Simulation summary

[transition-state theory on optB88-vdW//r2SCAN+rVV10] surface-methylated a-SiO₂ mimicking SiOCH (per nm²: 2.8 Si-CH₃, 1.4 OH) with O-MoOCl₃* grafted by reaction of MoOCl₄ at O-H* (byproduct HCl), H2 adsorbed, in-plane cell area 1.45 nm², pressure of the gas 10 Pa (remark: not checked against measurements; one patch of a glass that a learned potential made; the reference surface relaxed to a lower form; the slab may have a lower form): common logarithm of the fraction of sites occupied by the intact molecule at equilibrium at 250 °C, disregarding reactions = -7.0